Q: What does DFT (PBEsol) give for A15 GeV3 (+1.5% strain applied along the [110] axis)?
A: The density of states within about 0.2 eV of the Fermi energy is 1.503 states/eV per atom, the strain energy is 0.495 meV per atom and the uniaxial stress (tension positive) is 2.072 GPa.